formula	space group	method	result
Y3Mg3PdCu2	P-62m	r²SCAN	Y-site V_zz -1.49 ×10²¹ V/m²; (V_xx − V_yy)/V_zz at the Y site 0.62; Mg-site V_zz 0.50 ×10²¹ V/m²; (V_xx − V_yy)/V_zz at the Mg site 0.67; size of the Mg NMR quadrupolar coupling C_Q 2.42 MHz; highest pure quadrupole resonance frequency of magnesium 0.676 MHz
SrCaCoF7	Pnma	HSE	theoretical energy band gap 4.34 eV